First-principles data

## ordered SnSe0.5S0.5 (Pm, #6)
DFT-HSE06 results
remark: doubtful: it includes the strain energy of another functional's geometry
alloy formation enthalpy from the Cmcm parent compounds SnSe and SnS: 3.009 meV/atom